HSE06 run on AgAlSiTeSe₃ (#1) (remark: doubtful: it includes the strain energy of another functional's geometry) finished: AgAlSiTe₄–AgAlSiSe₄ mixing energy (I4̄ endmembers as reference) = 9.063 meV per atom